{"compound": "gaseous MoCp(CO)3", "system": "name: tricarbonyl(cyclopentadienyl)molybdenum", "method": "ωB97X-D3(BJ)", "minimum Hirshfeld spin population on a single CO ligand": 0.03, "max. Hirshfeld spin population per carbonyl ligand": 0.14}
{"compound": "gaseous MoCl(CO)5", "system": "name: pentacarbonylchloromolybdenum", "method": "ωB97X-D3(BJ)", "minimum Hirshfeld spin population on a single CO ligand": 0.03, "max. Hirshfeld spin population per carbonyl ligand": 0.14}
{"compound": "gaseous IrI(CO)2⁺", "system": "doublet, cation of: dicarbonyliodoiridium", "method": "ωB97X-D3(BJ)", "minimum Hirshfeld spin population on a single CO ligand": 0.00, "max. Hirshfeld spin population per carbonyl ligand": 0.04}